r2SCANh gives LiBaNbSe4 (I222) a theoretical energy band gap of 2.24 eV.
r2SCAN+rVV10 predicts that Bi6Cd3Te2Cl8 (C2/m) (no spin) has a theoretical energy band gap of 1.30 eV.
DFT (r2SCAN) predicts that YCo5 (P-3m1) has a theoretical energy band gap of 0.00 eV.
hybrid DFT (HSE06) predicts that TiS2I2 (C2/m) has a theoretical energy band gap of 1.60 eV.